[DFT (r2SCAN)] B3 AlAs, Sc_Al defect, charge state 0 (remark: such values missed their lab check, which had only other elements; one k-point can split like atoms by about 0.3 eV): initial-state Al 2p core-level binding-energy shift relative to the perfect crystal, averaged over 11 atoms 4.1 Å from the defect center = 0.01 eV
[DFT (r2SCAN)] wurtzite AlN, Li_Al–C_N complex, charge state -1 (remark: such values missed their lab check, which had only other elements): initial-state Al 2p core-level binding-energy shift relative to the perfect crystal, averaged over 3 atoms 2.5 Å from the defect center = -0.69 eV, initial-state Al 2p core-level binding-energy shift relative to the perfect crystal, averaged over 5 atoms 3.2 Å from the defect center = -0.75 eV, initial-state Al 2p core-level binding-energy shift relative to the perfect crystal, averaged over 3 atoms 3.8 Å from the defect center = -0.60 eV, Al 2p initial-state CLS (binding-energy scale, perfect-crystal reference) of one atom at a distance of 4.1 Å from the defect centre = -0.15 eV
[DFT (r2SCAN)] alpha-Al2O3 [R-3c], Mg on Al's site next to Zr on Al's site, charge 0 (remark: such values missed their lab check, which had only other elements): Al 2p initial-state CLS (binding-energy scale, perfect-crystal reference) of one atom at a distance of 2.7 Å from the defect centre = -0.12 eV, Al 2p initial-state CLS (binding-energy scale, perfect-crystal reference) of one atom at a distance of 2.9 Å from the defect centre = 0.08 eV, aluminum 2p initial-state core-level shift (CLS) in binding energy with respect to the pristine crystal, for the one atom with the lower value among 2 inequivalent types 3.6 Å from the center of the defect = -0.16 eV, Al 2p BE shift vs. defect-free bulk in the initial-state approximation (single atom 3.6 Å from the defect centre, higher-valued of 2 environments at this distance) = -0.10 eV, Al 2p initial-state CLS (binding-energy scale, perfect-crystal reference) of one atom at a distance of 4.5 Å from the defect centre = -0.21 eV